Simulation summary

* HgRbTlTe [No. 216]: r²SCAN volume 36.1 Å³/atom
* TiV2CN2 [P3m1]: PET-OMat-S (machine-learned potential) volume 9.2 Å³/atom
* NbLaCa$_2$O$_6$ [No. 146], at 8 GPa: r²SCAN volume 13.5 Å³/atom
* Ca$_4$S$_3$Se [No. 123], at 0.5 GPa: optB88-vdW volume 23.7 Å³/atom